Calculated properties

With r²SCAN+rVV10, we obtain for C₁₂H₆F₆N₂O (No. 15) a nitrogen 2p occupation number per atom of 3.6, a centre of gravity of the occupied N 2p states with respect to the top of the valence band of -3.48 eV, a fluorine 2p occupation number per atom of 5.2 and a centre of gravity of the occupied F 2p states with respect to the top of the valence band of -5.81 eV.

Calculations on Br4 I3 Nb3 Se1 (No. 156) with r²SCAN+rVV10 yield a niobium 4d occupation number per atom of 4.1, a centre of gravity of the occupied Nb 4d states with respect to the top of the valence band of -2.28 eV, a selenium 4p occupation number per atom of 4.2, a centre of gravity of the occupied Se 4p states with respect to the top of the valence band of -2.86 eV, an iodine 5p occupation number per atom of 5.2 and a centre of gravity of the occupied I 5p states with respect to the top of the valence band of -2.50 eV.

Calculations on 2H-Ce₂Ni₇ with r2SCAN yield a cerium 5d occupation number per atom of 2.8, a Ce 5d-band center vs. EF (occupied states) of -2.97 eV, a cerium 4f occupation number per atom of 1.1, a Ce 4f-band center vs. EF (occupied states) of -1.20 eV, a nickel 3d occupation number per atom of 8.8 and a Ni 3d-band center vs. EF (occupied states) of -2.12 eV.

Calculations on As1 Au1 Se1 (No. 29) with r²SCAN+rVV10 yield a selenium 4p occupation number per atom of 4.4 and a centre of gravity of the occupied Se 4p states with respect to the top of the valence band of -3.60 eV.